{"compound": "Ho2OsIn6", "space_group": "Fm-3m", "method": "a learned potential, on a structure that the potential relaxed and DFT didn't", "volume by a learned potential, on a structure that it relaxed and DFT didn't [Å³ per atom]": 23.23, "formation energy by a learned potential, on a structure that it relaxed and DFT didn't [eV per atom]": -0.211, "energy above rivals by a learned potential, on a structure that it relaxed and DFT didn't [meV per atom]": 230}
{"compound": "NiPd2H2", "space_group": "I4/mmm", "method": "a learned potential, on a structure that the potential relaxed and DFT didn't", "volume by a learned potential, on a structure that it relaxed and DFT didn't [Å³ per atom]": 9.30, "formation energy by a learned potential, on a structure that it relaxed and DFT didn't [eV per atom]": 0.038, "energy above rivals by a learned potential, on a structure that it relaxed and DFT didn't [meV per atom]": 99}
{"compound": "Rb2Sr2Ir2O9", "space_group": "P-3m1", "method": "a learned potential, on a structure that the potential relaxed and DFT didn't", "volume by a learned potential, on a structure that it relaxed and DFT didn't [Å³ per atom]": 14.27, "formation energy by a learned potential, on a structure that it relaxed and DFT didn't [eV per atom]": -1.620, "energy above rivals by a learned potential, on a structure that it relaxed and DFT didn't [meV per atom]": 25}
{"compound": "Sr7Mn3F20", "space_group": "R-3m", "method": "a learned potential, on a structure that the potential relaxed and DFT didn't", "volume by a learned potential, on a structure that it relaxed and DFT didn't [Å³ per atom]": 14.58, "formation energy by a learned potential, on a structure that it relaxed and DFT didn't [eV per atom]": -3.843, "energy above rivals by a learned potential, on a structure that it relaxed and DFT didn't [meV per atom]": 38}
{"compound": "Li2CaMgN2", "space_group": "P2_1/c", "method": "a learned potential, on a structure that the potential relaxed and DFT didn't", "volume by a learned potential, on a structure that it relaxed and DFT didn't [Å³ per atom]": 12.17, "formation energy by a learned potential, on a structure that it relaxed and DFT didn't [eV per atom]": -0.700, "energy above rivals by a learned potential, on a structure that it relaxed and DFT didn't [meV per atom]": 49}
{"compound": "LiRuInSn", "space_group": "F-43m", "method": "a learned potential, on a structure that the potential relaxed and DFT didn't", "volume by a learned potential, on a structure that it relaxed and DFT didn't [Å³ per atom]": 16.64, "formation energy by a learned potential, on a structure that it relaxed and DFT didn't [eV per atom]": -0.217, "energy above rivals by a learned potential, on a structure that it relaxed and DFT didn't [meV per atom]": 67}
{"compound": "Tl2Si2Te5", "space_group": "R3", "method": "a learned potential, on a structure that the potential relaxed and DFT didn't", "volume by a learned potential, on a structure that it relaxed and DFT didn't [Å³ per atom]": 33.11, "formation energy by a learned potential, on a structure that it relaxed and DFT didn't [eV per atom]": -0.139, "energy above rivals by a learned potential, on a structure that it relaxed and DFT didn't [meV per atom]": 42}
{"compound": "Li10MoSi3O14", "space_group": "P1", "method": "a learned potential, on a structure that the potential relaxed and DFT didn't", "volume by a learned potential, on a structure that it relaxed and DFT didn't [Å³ per atom]": 10.08, "formation energy by a learned potential, on a structure that it relaxed and DFT didn't [eV per atom]": -2.653, "energy above rivals by a learned potential, on a structure that it relaxed and DFT didn't [meV per atom]": 15}